Task: estimate the PET-OMat-S (machine-learned potential) result for MoCr₂Al [Fm3̄m].
Answer: lowest zone-centre optic mode frequency (negative when imaginary) 203.8 cm⁻¹

Q: What does PBEsol give for MgZn₂O₃ [P4̄m2]?
A: The lowest zone-centre optic mode frequency (negative when imaginary) is 78.63 cm⁻¹, the average κL at room temperature is 27.48 W m⁻¹ K⁻¹, the κ_lat ⊥ c at room temperature is 31.59 W m⁻¹ K⁻¹, the lattice thermal conductivity in the c direction at room temperature is 19.24 W m⁻¹ K⁻¹ and the average lattice thermal conductivity of the isotopically pure crystal at room temperature is 29.32 W m⁻¹ K⁻¹.

Task: estimate the r2SCAN result for Ti₂PtNiGe₂ [P4̄m2].
Answer: lowest zone-centre optic mode frequency (negative when imaginary) 135.1 cm⁻¹, average κL at room temperature 15.95 W m⁻¹ K⁻¹, κ_lat ⊥ c at room temperature 17.08 W m⁻¹ K⁻¹, lattice thermal conductivity in the c direction at room temperature 13.68 W m⁻¹ K⁻¹ and average lattice thermal conductivity of the isotopically pure crystal at room temperature 16.87 W m⁻¹ K⁻¹

Q: What does PBEsol give for ordered Ta₀.₅Nb₀.₅Pd [P4mm] (with the lattice vectors of TaVPd₂)?
A: The lowest zone-centre optic mode frequency (negative when imaginary) is 149.6 cm⁻¹.